β-InSe, substitutional Ga on the In site, 1/16 substitution by rVV10 -> substitution energy 0.0 eV
Hf3S7SeTa (P3m1), substitutional Cl on the S site (site 4 of 7), 1/28 substitution by LDA (remark: doubtful: it includes the strain energy of another functional's geometry) -> substitution energy -0.6 eV
Co6NbTi5 (C2/m), substitutional Fe on the Co site (next to 5 Co, 2 Nb and 6 Ti), 1/12 substitution by PBEsol (remark: doubtful: it relaxed to a cell whose proportions differ from the given one's by over 8%) -> substitution energy 0.2 eV
Cr8TaZr3 (Cm), substitutional Mo on the Zr site (next to 12 Cr, 3 Ta and 1 Zr), 1/9 substitution by r²SCAN -> substitution energy 0.4 eV
Cr3Mn2V3 (Pmmm), substitutional Co on the Cr site (next to 2 Cr and 6 V), 1/12 substitution by PBEsol -> substitution energy 0.2 eV
ordered CdSiP0.5As1.5 (C2), substitutional Ge on the P site, 1/4 substitution by r²SCAN+rVV10 -> substitution energy 1.5 eV
PbSnSSe (P21/m), Br substituting for Se, 1 in 8 by r²SCAN+rVV10+SOC (remark: doubtful: it includes the strain energy of another functional's geometry) -> substitution energy -0.1 eV
InMgPdTi (P4mm), substitutional Cd on the In site, 1/8 substitution by optPBE-vdW -> substitution energy 0.0 eV
CsB2TaO6 (Pmn21), Re substituting for Ta, 1 in 4 by PBEsol -> substitution energy 5.9 eV
LaRh6Se8 (R-3), substitutional P on the Se site (3-fold site), 1/16 substitution by r²SCAN+SOC (remark: doubtful: it includes the strain energy of another functional's geometry) -> substitution energy 0.1 eV
Ca2YAu2AgIn3 (Cm), Hf substituting for Ca, 1 in 6 by PBEsol -> substitution energy 0.8 eV
Ba3Zr2TaO9 (P-3m1), N substituting for O (next to 2 Zr), 1 in 18 by SevenNet-l3i5 (machine-learned potential) -> substitution energy 2.4 eV
BeTe4Zn3 (I-42m), substitutional Bi on the Te site, 1/16 substitution by PBEsol -> substitution energy 1.9 eV
GeS2 (I-42d), substitutional Na on the Ge site, 1/10 substitution by PET-OMat-S (machine-learned potential) -> substitution energy 1.5 eV
BiCu2O2Se2Y (P4mm), substitutional Br on the Se site (site 1 of 2), 1/8 substitution by HSE06 (remark: doubtful: the cell, or its vacuum, may be too small for this result) -> substitution energy 1.3 eV
Ge3Mg4Sr (P4/mmm), substitutional Ba on the Sr site, 1/4 substitution by r²SCAN -> substitution energy -0.2 eV
CdHg4Te7Zn2 (Imm2), substitutional Sb on the Te site (site 3 of 7), 1/14 substitution by r²SCAN+D3(BJ)-ATM -> substitution energy 1.3 eV
CsCl-type CoSi (Pm-3m), substitutional Sn on the Co site, 1/16 substitution by r²SCAN (remark: doubtful: the cells may differ in a second way, such as a distortion that only some of them made, so their differences needn't come from the stated change) -> substitution energy 3.3 eV
Co3V (Pm-3m), substitutional Pd on the Co site, 1/24 substitution by vdW-DF-cx (remark: doubtful: it includes the strain energy of another functional's geometry) -> substitution energy 0.5 eV
ordered Cs1.5Rb0.5HgSn (Pm), substitutional Sr on the Rb site, 1/4 substitution by PBEsol -> substitution energy -0.1 eV
As2In7Sb5 (P1), substitutional S on the As site (site 2 of 2), 1/4 substitution by PET-OMat-S (machine-learned potential) -> substitution energy -0.3 eV
Co3Si2Zr (P6/mmm), substitutional Sn on the Si site, 1/12 substitution by HSE06 -> substitution energy 2.8 eV
Mn2Ni3Si (P63/mmc), substitutional Al on the Si site, 1/6 substitution by MACE-MPA-0 (machine-learned potential) -> substitution energy 0.4 eV
Au2PdSn (I-4m2), substitutional Cd on the Pd site, 1/8 substitution by vdW-DF2 (remark: doubtful: it includes the strain energy of another functional's geometry) -> substitution energy 0.2 eV
Au3Cu (Pm-3m), Hf substituting for Cu, 1 in 8 by PBEsol -> substitution energy -1.4 eV
Pd2Si (P31m), substitutional Ge on the Pd site (4-fold site), 1/18 substitution by HSE06 -> substitution energy 3.3 eV
ordered Ba0.5Ca0.5IrN (P-4m2), substitutional Sr on the Ca site, 1/4 substitution by HSE06 -> substitution energy 0.3 eV
Te (P3121), In on a lattice site, 1/27 substitution by r²SCAN+D3(BJ)+SOC (remark: doubtful: it includes the strain energy of another functional's geometry) -> substitution energy -0.1 eV
Fe6Co3Pt4Ni3 (Cmmm), Ga substituting for Co (next to 8 Fe and 4 Pt), 1 in 6 by SevenNet-l3i5 (machine-learned potential) -> substitution energy -0.7 eV
ordered Rb0.5Na0.5MgP (P4mm), substitutional Ba on the Rb site, 1/8 substitution by LDA (remark: doubtful: it includes the strain energy of another functional's geometry) -> substitution energy -0.3 eV
ordered Mg0.5Zn0.5SiP2 (I-4), substitutional Sn on the P site, 1/16 substitution by r²SCAN+D3(BJ) -> substitution energy 2.5 eV
GeSe2 (Fdd2), C substituting for Ge (site 1 of 2), 1 in 12 by HSE06 (remark: doubtful: it includes the strain energy of another functional's geometry) -> substitution energy 3.4 eV